DFT results

(2×1) Si(100) with one chlorine atom chemisorbed on each atom of the surface dimers, etch step Cl(g) → Cl (on the site's own Si and its neighbour Si), with the surface's Si-Si (the named bond) parted (the first reaction of Cl• near the Si-Si dimer bond of (*Si)2(*SiCl)SiCl; doped with As; As in place of a subsurface Si, two bonds from the site), 1.18 nm² cell by r²SCAN+rVV10 (remark: for very heavy doping, and the dopant's effect is uncertain by about 0.1 eV) → outward supercell dipole with surface-bound products minus that of the starting surface -0.29 e Å